Simulation summary

Q: What does r2SCAN give for Sn3Sr2O8 in P6_3mc?
A: The D_calc is 5.43 g/cc, the energy relative to competing phases is 126 meV atom⁻¹ and the cohesion energy is 4.99 eV/atom.